DFT results

Calculations on orthorhombic ordered Cd0.2Hg0.8S (Imm2) with r2SCAN (remark: doubtful) yield a lattice thermal conductivity at 300 K, averaged over x, y and z of 0.673 W m⁻¹ K⁻¹ and a Tr(κL)/3 at 300 K with zero isotopic mass variance of 0.675 W m⁻¹ K⁻¹.
Calculations on tetragonal CuAgHgGeS4 (I-4) with PET-OMat-S (machine-learned potential) yield a V/N of 22.0 A^3/atom.
Calculations on Sc2TiS4 (Cmmm) with PBEsol yield a Debye characteristic temperature from elastic data of 497.9 K.
With PET-OMAD-S+D3(BJ) (machine-learned potential), we obtain for monoclinic In2Ga2TeS5 (Cm) a V/N of 22.6 A^3/atom.
With r2SCAN+rVV10, we obtain for trigonal BaOsAsO6 (P312) (remark: not the ground state) a V/N of 14.3 A^3/atom.
Calculations on Ag2MnPbTe4 (I-42m) with r2SCAN yield a mass density of 6.094 g/cc, a mean nearest-neighbour (NN) spacing of 2.746 Å, a unit-cell parameter a of 6.431 Å, a c lattice constant of 13.02 Å and an average nearest-neighbor distance at the 4-coordinate Mn site of 2.691 Å.
Calculations on monoclinic VAs2 (C2/m) with LDA yield a V/N of 15.3 A^3/atom.
Calculations on tetragonal ZnFeSb (P4/nmm) (on the lattice of CuFeSb) with optB86b-vdW yield a density of states within about 0.2 eV of the Fermi energy of 0.919 states/eV per atom, a DOS spin polarization near EF of -53.60 % and a highest spin magnetic moment among all atomic sites of 2.172 μB.
Calculations on trigonal K2AgRhH6 (P-3m1) with PBEsol yield a V/N of 14.8 A^3/atom.
With HISS+SOC, we obtain for hexagonal Ta3MoN4 (P-6m2) a V/N of 10.4 A^3/atom.
Calculations on trigonal PbSn2Te3 (P-3m1) with r2SCAN (remark: without LO-TO splitting) yield a maximum zone-center phonon frequency (no LO-TO splitting) of 131 cm⁻¹.
With rVV10, we obtain for trigonal Ti2Sn3S7Se3 (P3m1) (+0.75% uniaxial strain along [11-20]) (remark: doubtful: the cells may differ in a second way, such as a distortion that only some of them made, so their differences needn't come from the stated change) a mean nearest-neighbour (NN) spacing of 2.567 Å and a minimum first-shell coordination distance d_min of S of 2.450 Å.
With HSE06, we obtain for Cu6Zn2N (Fm-3m) an E_form of 0.19 eV per atom.
Calculations on monoclinic CaZrHf2O7 (C2) with PBEsol yield a CBM effective mass of 0.51 m_0.
Calculations on MgLa2TiO6 (R-3) with DD-r2SCANH yield a theoretical energy gap of 5.63 eV.
With PBE0+SOC, we obtain for rhombohedral In7P6Sb (R3m) (+1.5% shear strain between [1-100] and [11-20]) a theoretical lowest direct band-gap energy E_dir of 0.383 eV, a strain energy per atom of 0.767 meV/atom and a shear component of the stress tensor of 0.600 GPa.